When the Au_i defect in 4H-silicon carbide (N↑ − N↓ equivalent to 1 μB at q = 0 and 0 μB at q = -1, higher-lying local minimum at q = 0) is calculated with r²SCAN (remark: one charge is never the lowest (negative U); from an extrapolated curve; such barriers missed their lab check, and real ones can be far lower), the classical hole trapping barrier from configuration-coordinate potential energy curves, defect charge -1 before capture is 1.51 eV.
We ran r2SCAN+rVV10 on the reaction Al* + 3 F* + 2 pyridine(g) → Al vacancy + AlF3(py)2(g) (py = pyridine) at a top Al atom (originally bonded to 3 F and 3 O) on surface-fluorinated α-Al2O3(0001), 10.2 F nm⁻² (1.37 nm² cell of a rebuilt version of the surface) (remark: not checked against measurements; the starting site has a lower form; the surface has many rebuilt forms, and lower ones may exist) and found that its energy of the overall reaction per atom removed is 1.82 eV.
When the gas-phase dissociative ionization e⁻ + SO2(OH) → SO(OH)⁺ + O + 2 e⁻ is calculated with ωB97M-V//ωB97X-D3(BJ) (remark: not checked against measurements), the 0 K thermochemical threshold energy is 12.46 eV.
We ran RPBE//rev-vdW-DF2 on AlO* on Mo(111) (remark: the same calculation in rev-vdW-DF2 missed its lab check) and found that its energy of formation from Al(s), H2O(g) and H2(g) is -2.22 eV.
We ran harmonic transition-state theory on optB88-vdW//rev-vdW-DF2 on the surface reaction Rh(cyclo[C(CH2)CHCHCHCH])_ads → Rh_ads + cyclo[C(CH2)CHCHCHCH]_ads on Rh(211) (remark: the same calculation in rev-vdW-DF2 missed its lab check on barriers) and found that its 200 °C forward rate constant, log10(k/s⁻¹) is 7.8, its 300 °C forward rate constant, log10(k/s⁻¹) is 8.7, its 400 °C forward rate constant, log10(k/s⁻¹) is 9.3 and its log₁₀(k_−1/s⁻¹), reverse step, per site with θ = 1 for each reacting adsorbate, T = 300 °C is 9.4.
We ran B3LYP-D4/C-PCM with no outer waters on aqueous [Ta(OH)4(H2O)2]⁺ (distorted octahedral, singlet) and found that its highest harmonic vibrational frequency is 3823 cm^-1.
When a surface Ru atom (bonded to 6 Al and 4 Ru, and to Cl of the adsorbate; 0.1 Å above the adsorbate-free surface's top heavy atom; one of 4 alike) beside reacted Cl2 (split into 2 × Cl (on Al and Ru)) on clean RuAl(110) surface (1.00 nm⁻² coverage) is calculated with RPBE ΔSCF on r2SCAN+rVV10 geometries (remark: its lab check passed, but had no case like this; its calibration, in a metal, may not carry over; other products may be lower), the BE(Ru 3d5/2) relative to the Fermi edge with single-line experimental calibration is 278.69 eV.
When MoO2Cl2 adsorbed on a full inhibitor layer of ethanol (bound by EtOH + OH* → C2H5O* + H2O; 3.4 per nm²), less one molecule per cell, on OH-terminated amorphous SiO2 (4.1 OH nm⁻²) (10 Pa gas pressure, 1.45 nm² cell) is calculated with transition-state theory on ωB97M-V//r2SCAN+rVV10 (remark: not checked against measurements; one patch of a glass that a learned potential made; the slab has a lower form; with estimated vibrations), the log10 of the equilibrium site occupancy (fraction of sites) by the intact molecule at 400 °C, neglecting reactions is -8.0.
We ran r2SCAN+rVV10//rev-vdW-DF2 on splitting of chemisorbed CH3O into adsorbed HCHO and a hydrogen adatom on Al-terminated Al3Ti(110) (remark: the same calculation in rev-vdW-DF2 missed its lab check) and found that its activation energy from the adsorbed reactant is 1.53 eV.
We ran HSE06 on a single F-for-O substitution in an amorphous oxide with cation composition In:Ga:Zn = 1:1:4 (at an O site with original bond lengths of 1.87, 1.92 and 1.93 Å (Zn–O) and 2.24 Å (In–O)) (remark: a learned potential made the glass; not checked against measurements; one site in one model) and found that its Ec − ε(+/−) is -0.51 eV.
We ran LAK on r2SCAN geometries on an O atom (bonded to 1 In, 1 Ga and 1 Zn; 3.07 Å from the defect) at an O vacancy holding one H (charge +1; as H on metal; the missing O was bonded to 1 In, 1 Ga and 1 Zn; nearest metals Zn at 1.7 Å, Ga at 2.0 Å, In at 2.6 Å, Ga at 3.1 Å and Ga at 3.2 Å) in amorphous indium gallium zinc oxide with an atomic ratio of In:Ga:Zn = 1:3:2 (remark: such values missed their lab check; a learned potential made the glass) and found that its ¹⁷O QCC (C_Q) is 4.64 MHz.
We ran RPBE + transition-state theory with r2SCAN vibrations on substitutional Si on the Pd sublattice paired with a single Pd vacancy in PdSi (palladium monosilicide) in Pnma (remark: the same calculation in r2SCAN missed its lab check on diffusion in compounds; a lower path may exist) and found that its log10 of the defect diffusion coefficient along the b axis in cm²/s at 300 °C is -13.6.